Computed values

At the GGA-PBEsol level, Ni_Al at the Σ3 (111)[1-10] STGB in CsCl-type RhAl (A = 0.61 nm² per solute) (remark: not checked against measurements) shows a segregation energy at the most stable site, relative to a substitutional site in bulk RhAl (negative = favorable segregation) of -0.28 eV.